Simulation summary

Calculations on antipolar orthorhombic (Pbca) HfO2 with Ti on 6.25% of the cation sites (clamped to the polar phase's (001) plane at +2% biaxial strain, in its own lowest orientation, one quasi-random Hf30Ti2O64 cell) with r2SCAN+rVV10 (remark: not checked against measurements) yield a shortest edge of the pseudocubic cell of 4.898 Å, a middle edge of the pseudocubic cell of 5.098 Å and a longest edge of the pseudocubic cell of 5.326 Å.
Calculations on antipolar Pbca Hf₀.₅Zr₀.₅O₂ co-doped with 3.12% Al and 3.12% Gd on the cation sublattice and charge-compensated by 1.56% vacancies on the O sublattice (fully relaxed, single Hf₁₅Zr₁₅AlGdO₆₃ SQS) with PBEsol (remark: not checked against measurements) yield a shortest edge of the pseudocubic cell of 5.014 Å, a middle edge of the pseudocubic cell of 5.069 Å and a longest edge of the pseudocubic cell of 5.227 Å.
With r2SCAN, we obtain for polar o-phase (Pca21) ZrO₂ containing uncompensated O vacancies at a site concentration of 1.56% (in its most stable orientation for a coherent match to the (001) plane of the polar polymorph under -2% biaxial strain, Zr₃₂O₆₃ supercell) (remark: not checked against measurements) a shortest edge of the pseudocubic cell of 4.971 Å, a middle edge of the pseudocubic cell of 5.178 Å and a longest edge of the pseudocubic cell of 5.300 Å.
Calculations on the tetragonal polymorph of HfO₂ (P42/nmc) with 6.25% of its cation sites taken by La and 3.12% by W (fully relaxed, single Hf₂₉La₂WO₆₄ SQS) with HSE06 (remark: not checked against measurements; the tetragonal cell is distorted, and is tetragonal only on average) yield a shortest edge of the pseudocubic cell of 5.101 Å, a middle edge of the pseudocubic cell of 5.114 Å and a longest edge of the pseudocubic cell of 5.238 Å.
Calculations on non-polar orthorhombic (Pbcn) HfO2 with Sn on 6.25% of the cation sites (clamped to the polar phase's (111) plane at +2% biaxial strain, in its own lowest orientation, one quasi-random Hf30Sn2O64 cell) with r2SCAN+rVV10 (remark: not checked against measurements) yield a shortest edge of the pseudocubic cell of 4.989 Å, a middle edge of the pseudocubic cell of 5.176 Å and a longest edge of the pseudocubic cell of 5.541 Å.
Calculations on the antipolar Pbca phase of Hf₀.₅Zr₀.₅O₂ with Al substituted on 12.5% of the cation sites and 3.12% of the O sites vacant for charge compensation (-2% biaxial strain relative to the polar phase's (111) plane, lowest-energy orientation for this phase, one Hf₁₄Zr₁₄Al₄O₆₂ SQS cell) with r2SCAN+rVV10 (remark: not checked against measurements) yield a shortest edge of the pseudocubic cell of 4.953 Å, a middle edge of the pseudocubic cell of 5.004 Å and a longest edge of the pseudocubic cell of 5.174 Å.
Calculations on tetragonal (P42/nmc) HfO2 with Mg on 3.12% of the cation sites and Nb on 6.25% of the cation sites (stress-free, one quasi-random Hf29Nb2MgO64 cell) with HSE06 (remark: not checked against measurements; the tetragonal cell is distorted, and is tetragonal only on average) yield a shortest edge of the pseudocubic cell of 5.066 Å, a middle edge of the pseudocubic cell of 5.092 Å and a longest edge of the pseudocubic cell of 5.234 Å.
With HSE06, we obtain for strontium and niobium co-doped Hf₀.₅Zr₀.₅O₂, monoclinic P21/c polymorph, 6.25% and 12.5% of cation sites respectively (fully relaxed, single Hf₁₃Zr₁₃Nb₄Sr₂O₆₄ SQS) (remark: not checked against measurements) a shortest edge of the pseudocubic cell of 5.156 Å, a middle edge of the pseudocubic cell of 5.201 Å and a longest edge of the pseudocubic cell of 5.321 Å.